Formula	Symmetry	System	Theory	Remark	Result
BaPdAs	P-6m2	(11-20) surface, 10.8 Å film	r²SCAN	-	mean distance to the nearest neighbour 2.750 Å; distance between the film's outermost nuclei 8.817 Å; shortest distance between two atoms 2.422 Å
PbLa2I2	P-3m1	-	LDA	-	computed smallest direct gap 0.339 eV
YPt2In	P21/m	(010) surface, 4.4 Å film	HSE06	-	computed band gap 0.00 eV
Al3Pt2Y	P-3m1	neutral vacancy on the platinum sublattice, 54-atom supercell, elemental reference states	r²SCAN+D3(BJ)	doubtful: it includes the strain energy of another functional's geometry	defect formation energy 2.76 eV
Zr3MgC2	P6_3/mmc	neutral argon interstitial, periodic cell with 36 atoms	PBEsol	-	density of states within about 0.4 eV of the Fermi level 0.526 states/eV per atom
Sc2AuGa3	P3m1	(11-20) surface, 4.3 Å film	r²SCAN	-	surface energy 1.41 J/m2
CdPb4STe4	C2/m	-	revPBE0	doubtful: the k-points may have missed a band edge, or a crossing of bands	computed widest gap near the Fermi level 1.541 eV; computed gap between filled and empty levels 1.541 eV
Rh5Pd	P4/mmm	(110) surface, 7.6 Å film	PET-MAD-S 1.6 (machine-learned potential)	-	surface energy 2.46 J/m2
PtZrGe	P6_3mc	aluminum-on-germanium substitution, 1-in-12 replacement	PBEsol	-	density of states within about 0.4 eV of the Fermi level 0.220 states/eV per atom
InGaSTe	R3m	sheet, 1 layer	rVV10	-	cleavage energy 0.34 J/m2
A15 Nb3Sn	Pm-3n	-	PBEsol	-	density of states within about 0.4 eV of the Fermi level 1.156 states/eV per atom
RhAg2Cl6	R-3	-	HSE06+D3(BJ)	-	density of states within about 0.2 eV of the Fermi level 0.996 states/eV per atom
LaCuZnGa2	I-4m2	Co substituting for Cu, 1 in 5	r²SCAN	-	density of states within about 0.4 eV of the Fermi level 0.428 states/eV per atom; spin polarisation near the Fermi level -3.74 %; net spin moment of the cell 1.635 μB; largest spin moment on one atom 1.792 μB
Sn3Ge2	C2	neutral Ge vacancy (site 2 of 4), 30-atom cell, Ge-rich	HSE06	doubtful: it includes the strain energy of another functional's geometry	defect formation energy 2.17 eV
Ti2VFe	P4/mmm	-	PBEsol	-	lowest optical phonon at the zone centre (negative if imaginary) 170.9 cm⁻¹
Nb6Ta2AsP7	Pm	neutral vacancy on the phosphorus sublattice (site 2 of 7), 32-atom supercell, elemental reference states	HSE06	doubtful: it includes the strain energy of another functional's geometry	defect formation energy 4.59 eV
GaBiSe3	P-1	neutral vacancy on the gallium sublattice, periodic cell with 30 atoms	r²SCAN	-	largest spin moment on one atom 0.195 μB
Ag6SrBa2	P6/mmm	lead-on-silver substitution, 16.7% Pb substitution	HSE06	-	density of states within about 0.4 eV of the Fermi level 0.484 states/eV per atom
PbTe2	I4/mcm	-	HSE06	doubtful: it includes the strain energy of another functional's geometry	energy of formation -0.26 eV/atom
(11-20)-oriented HgK2Cs2Sb2 surface	R-3m	15.2 Å thick film	r²SCAN	-	surface energy 0.22 J/m2
Y5LaP6	C2/m	-	PET-MAD-S 1.6 (machine-learned potential)	-	energy of formation -1.86 eV/atom
(010)-oriented LaSrO4 surface	Cm	8.1 Å thick film	HSE06	doubtful	electron affinity 4.76 eV
CuTlS	P4/nmm	-	GW (G0W0@PBEsol)	-	computed smallest direct gap 1.070 eV
(10-10)-oriented Al3ZnNb2 surface	P6_3/mmc	13.3 Å thick film	r²SCAN+SOC	-	work function 4.21 eV
Zr3Y4O12	P-1	tantalum-on-zirconium substitution (site 2 of 2), 1-in-6 replacement	r²SCAN	-	substitution energy 3.22 eV
indium monobismuthide (InBi)	P4/nmm	phosphorus-on-bismuth substitution, 1-in-16 replacement	HSE06	-	substitution energy 0.48 eV
(11-20)-oriented TaWVC3 surface	P3m1	7.6 Å thick film	rev-vdW-DF2	doubtful: it includes the strain energy of another functional's geometry	surface energy 3.31 J/m2
Y2S3	Pnma	(010) surface, 5.7 Å film	HSE06	-	ionization energy 6.32 eV
(10-10)-oriented AlCu11 surface	P-62m	7.6 Å thick film	r²SCAN+D3(BJ)	-	work function 4.43 eV
Ni2Y2O7	Fd-3m	phosphorus-on-oxygen substitution (next to 2 Ni), 1-in-28 replacement	r²SCAN	-	substitution energy 0.78 eV
Cr	Im-3m	Lu substituting for Cr, 1 in 32	optB88-vdW	-	density of states within about 0.4 eV of the Fermi level 0.748 states/eV per atom
GaFe7N2	Fm-3m	sulfur-on-nitrogen substitution, 1-in-8 replacement	r²SCAN	-	density of states within about 0.4 eV of the Fermi level 0.702 states/eV per atom; spin polarisation near the Fermi level -56.27 %; net spin moment of the cell 65.65 μB; largest spin moment on one atom 2.981 μB